Ba2PbTi3O9 (P3m1)
functional: PBEsol+U
remark: doubtful: it includes the strain energy of another functional's geometry
ΔH_mix relative to BaTiO3 (R3m) and PbTiO3 (R3m): -0.634 meV/atom

BaPbTi2O6 (R3m)
functional: rSCAN
remark: doubtful: it includes the strain energy of another functional's geometry
ΔH_mix relative to BaTiO3 (R3m) and PbTiO3 (R3m): 2.633 meV/atom